ordered LaAl₁.₅In₀.₅ (Pmm2, no. 25) (biaxially strained by +2% in the (001) plane) was studied in PBE, where its density of states within about 0.2 eV of the Fermi level equals 0.540 states/eV per atom.
Within PET-OMAD-S (machine-learned potential), Ba₄Ta₂O₉ (P6₃/m, no. 176) (biaxially strained by +2.4% in the (0001) plane) is found to have an energy relative to the unstrained cell of 9.167 meV/atom and a mean in-plane stress, positive in tension of 3.432 GPa.
Within PBE, MnFe5Sn2Ge2 (Cm) (+3% uniaxial strain along [100]) is found to have a density of states within about 0.2 eV of the Fermi level of 0.558 states/eV per atom, a spin polarisation near the Fermi level of -2.66 %, a largest spin moment on one atom of 2.143 μB, an energy relative to the unstrained cell of 8.080 meV/atom and a uniaxial stress, positive in tension of 5.479 GPa.
Within PBEsol, YGaAl₂N₄ (P4̄2m, no. 111) (cell parameters taken from InGaAl₂N₄) is found to have a mean distance to the nearest neighbour of 1.940 Å and a mean distance from the Y site to its 4 nearest neighbours of 2.145 Å.
Within PBEsol, CdMnSSe (R3m, no. 160) (biaxially strained by +1% in the (0001) plane) is found to have a magnetic moment of 0.00 μB per atom.
Within HSE06@PBE, kyawthuite (BiSbO4) (C2/c) is found to have a calculated smallest direct gap of 4.370 eV.
Within LDA, MgZn₄S₄Se (R3m, no. 160) (+0.75% uniaxial strain parallel to [11̄00]) is found to have a mean transverse strain of -0.231 %.
CdBi₂Sb₂Te₇ (P3m1, no. 156) (cell parameters taken from PbBi₂Sb₂Te₇) was studied in rev-vdW-DF2, where its mean distance to the nearest neighbour equals 3.076 Å and its mean distance from the Cd site to its 6 nearest neighbours equals 3.054 Å.